CsTmS₂ (R3̄m, #166) was studied in rev-vdW-DF2, where its enthalpy of formation equals -2.0 eV/atom.
The (100) surface plane of Pd₂AsSe (P2₁/c, #14) was studied in r2SCAN meta-GGA, where its workfunction equals 5.1 eV.
Y2Ni2Sn (Immm) was studied in DFT (PBEsol), where its magnetization M equals 0.0 μ_B/atom.
Within r2SCAN+rVV10, the (001) surface of InSbTe3 (P2/m) is found to have a workfunction of 5.2 eV.
Ba4HfO6 (R-3c) was studied in r2SCAN meta-GGA, where its crystal density equals 6.80 g/cm3, its energy above the convex hull of competing phases equals 58 meV/atom and its energy of cohesion equals 5.99 eV/atom.
Within DFT (PBEsol), the (011̄2) surface plane of InTiN₂ (R3̄m, #166) is found to have a workfunction of 3.7 eV.
Within r2SCAN meta-GGA, Zr₃TaC₃N (R3m, #160) is found to have a magnetization M of 0.0 μ_B/atom.
Within r2SCAN meta-GGA, CaCu5-type ThNi₅ is found to have a crystal density of 10.63 g/cm3, an energy above the convex hull of competing phases of -56 meV/atom, an energy of cohesion of 5.21 eV/atom and an electronic DOS g(E_F) of 0.78 per eV per atom.
Within r2SCAN+rVV10, CaGe₃Se₄ (Pm, #6) is found to have a modulus of rigidity of 22 GPa and a Young's modulus of elasticity of 56 GPa.
Within HSE06 hybrid DFT, bismuth sulphate (Bi₂(SO₄)₃) (C2/c, #15) is found to have a calculated band-gap energy of 6.0 eV.
KAuCd₂ (R3m, #160) was studied in Ziman's formula (on r2SCAN's electron-phonon coupling, with PBEsol's spin-orbit correction), where its (1/ρ)(dρ/dT) of the phonon-limited resistivity at room temperature in r2SCAN with any SOC correction equals 0.338 % per K.
NdCoSi₃ (I4mm, #107) was studied in r2SCAN meta-GGA, where its modulus of rigidity equals 77 GPa and its Young's modulus of elasticity equals 191 GPa.
Within r2SCAN meta-GGA, SrInAlTe₄ (P4/nbm, #125) is found to have a lattice thermal conductivity along the most conductive direction at room temperature (BTE, r2SCAN) of 2.30 W/m-K.
iron monoxide (FeO) (C2/c, #15) was studied in r2SCAN+U, where its lowest zone-center optical phonon frequency equals 148 cm^-1.
Within r2SCAN meta-GGA, SrPd (Cmcm, #63) is found to have an enthalpy of formation of -0.6 eV/atom.
Sr₂Mn₂Sb₂O (P6₃/mmc, #194) was studied in r2SCAN+rVV10 (remark: without LO-TO splitting), where its top zone-centre optical mode equals 646 cm^-1.